{"formula": "BaIrPtO6", "sg": "P312", "case": "+0.5% biaxial strain in the (0001) plane", "xc": "HSE06 hybrid DFT", "strain along the (0001) plane normal [%]": -0.583}